DFT results

Within transition-state theory on r²SCAN+rVV10, the reaction [C4H9S]* + SiH2(NEt2)2 → NEt2* + [C4H9S]SiH2(NEt2) (SiH2(NEt2)2 = bis(diethylamino)silane) at a full inhibitor layer of butanethiol (bound by BuSH → C4H9S* + ½ H2; 5.9 per nm²) on bare Mo(110) (1.54 nm² cell, gas at 10 Pa) (remark: not checked against measurements; a structure isn't fully relaxed; from a constrained structure, not a true saddle; with estimated vibrations) is found to have a log10 of the prefactor of the reaction from the adsorbed state in s⁻¹ (250 °C) of 11.7 and a log10 of the rate constant of the reaction from the adsorbed state in s⁻¹ (250 °C) of -59.3.